compound; symmetry; system; functional; remark; result
Si monovacancy near the interface between HfO₂ and Si(001); -; 8.5 Å into the Si from interface 2, the lower (001) face of Si against HfO2, at a site bonded to 4 Si, Fermi level at the VBM of Si, against Si; HISS; "one site in one model; not checked against measurements"; "formation energy (charge 0) 4.57 eV; formation energy (charge -1) 5.52 eV"
Ti2AlN; P63/mmc; O trapped at a vacancy of Al; r2SCAN; not checked against measurements; "log10 of the vacancies per host atom needed to trap half of the O (100 °C) -10.6; log10 of the vacancies per host atom needed to trap half of the O (400 °C) -6.3; log10 of the vacancies per host atom needed to trap half of the O (800 °C) -4.3"
wurtzite AlN; -; Zr_{Al}-Ti_{Al} complex, charge 0, spin 1, about Cs symmetry, nucleus: Zr with 5 N at 2.03 to 2.70 Å, part of the defect, 2.81 Å from the atom with the most spin; DD-PBE0 on HSE06 geometries; the ground state is unsure; net spin on the atom (in its Voronoi cell) 0.397 electrons
rearranged form of bare monoclinic HfO2(001), then modified (O replaced by 2 F: 0.9 per nm²); -; recoil ejection of Hf from the surface, kick along the outward normal to the Hf atom, which has 5 Hf-O and 1 Hf-F bonds to the surface and lies 1.20 Å below the highest atom, 1.06 nm² cell at 0 K, one trajectory after a recoil of 18.36 eV; r2SCAN molecular dynamics; -; "gain in potential energy (at 13.32 fs) 1.87 eV; gain in potential energy (at 24.37 fs) 3.73 eV; gain in potential energy (at 38.99 fs) 5.51 eV; gain in potential energy (at 52.48 fs) 7.18 eV; gain in potential energy (at 70.02 fs) 9.39 eV; gain in potential energy (at 89.62 fs) 10.84 eV"
gas-phase ligand exchange Mo((CH3)3CN)2Cl2 + Al(CH3)3 → Mo((CH3)3CN)2(CH3)Cl + Al(CH3)2Cl; -; -; ωB97M-V//ωB97X-D3(BJ); not checked against measurements; "reaction enthalpy at 298 K -38.4 kJ/mol; Gibbs energy of reaction at 100 °C and 1 bar -41.5 kJ/mol; Gibbs energy of reaction at 200 °C and 1 bar -42.8 kJ/mol; Gibbs energy of reaction at 300 °C and 1 bar -44.2 kJ/mol; Gibbs energy of reaction at 400 °C and 1 bar -45.6 kJ/mol"
diffusion of the pair of substitutional S and a vacancy on Si sites along the Σ11 (113)[1-10] symmetric tilt grain boundary in fluorite CoSi2; -; -; RPBE; "not checked against measurements; a lower path may exist"; "migration barrier (along [1-10]) 1.53 eV; migration barrier (along [33-2]) 2.10 eV; migration barrier in the easiest direction minus the bulk's -0.20 eV; migration barrier in the easiest direction minus the bulk's, plus the segregation energy -1.53 eV"
the gas-phase dissociative electron attachment e⁻ + SbCl2(NHtBu) → SbCl(NHtBu)⁻ + Cl; -; -; CCSD(T)//ωB97X-D3(BJ); not checked against measurements; thermochemical threshold energy at 0 K 1.91 eV
a single Mn adatom at a B step (with a triangular microfacet) of Hf(0001); -; -; RPBE; functionals disagree on its spin; energy at the step's foot relative to the terrace -0.451 eV
rhombohedral Sb₂Te₃; -; Cd_{Sb} defect; HSE06 + a hydrogenic model with r2SCAN's band mass; "an unsure finite-size correction; spin-orbit coupling matters here, and is left out; this method missed its lab check"; "transition level above valence band (0/-1) 0.00 eV; transition level below conduction band (0/-1) 0.47 eV"
pristine α-Al₂O₃(0001); -; "surface O atom (bonded to 3 Al, and to C of the adsorbate; level with the adsorbate-free surface's top heavy atom) beside intact adsorbed HCHO, coverage 0.73 per nm²"; r2SCAN+rVV10; -; "shortest bond length O-Al 1.87 Å; longest bond length O-Al 2.04 Å; bond length O-C (to the adsorbate) 1.54 Å"
CH₃CHCH₂N(CH₃)CH₃(ads) → CH₃N(CH₃)CH₂CHCH₂(ads) + H(ads) on Al/Cu-terminated θ-CuAl₂(101); -; -; rev-vdW-DF2; -; "C-H distance in the transition state (breaking bond) 1.77 Å; magnitude of the transition state's imaginary frequency (rigid slab) 499 cm-1; net Bader charge on the adsorbate in the transition state -0.91 e; zero-point correction to the forward barrier -0.17 eV"
conversion of HF and SiH₂(OH)(GeH₃) to SiH₂F(GeH₃) and H₂O in an aqueous medium; -; undissociated molecules at 1 mol/L in pure water, no explicit solvent; r2SCAN-D4/SMD//B3LYP-D4; "checked against only a few measurements; the continuum hydrates HF too weakly"; Gibbs energy of reaction at 25 °C -32.2 kJ/mol
cubic MgZn₃Se₄; P4̄3m, no. 215; Ca_{Mg} defect, an ordered alloy, with the pure elements as reservoirs; rev-vdW-DF2 with HSE06 band edges; not checked against measurements; "formation energy with Fermi level in mid gap -0.41 eV; most stable charge with Fermi level in mid gap 0.00 e"
β-Si₃N₄(0001) functionalized with NH₂ at 6.0/nm² and NH at 6.0/nm²; -; "band of the twist of CH2 bonded to C and Ru (mixed with the rock of CH2 bonded to C and Ru; the lower in wavenumber of 2 such; one mode per cell) at the reacting site after the step Ru(dmbd)(CO)3 → Ru(dmbd)(CO)2* + CO (dmbd = 2,3-dimethylbutadiene), 1.5 nm² cell"; r2SCAN+rVV10; the product may have lower forms; share of the named motion in the band 47 %
one monolayer of Pb₂STe in the SnS structure type, oriented with Pb,S above and Pb,Te below; -; in a form with the polar displacement along the diagonal, on its own relaxed lattice; r2SCAN; not checked against measurements; energy relative to the polar form 19.01 meV per 4-atom cell
gas-phase proton-transfer reaction Ta(CH₃O)₃F₂ + CH₃OH → Ta(CH₃O)₄F + HF; -; -; ωB97M-V//ωB97X-D3(BJ); -; "Eckart tunneling factor at the highest transition state (100 °C) 1; Eckart tunneling factor at the highest transition state (200 °C) 1; Eckart tunneling factor at the highest transition state (300 °C) 1; Eckart tunneling factor at the highest transition state (400 °C) 1"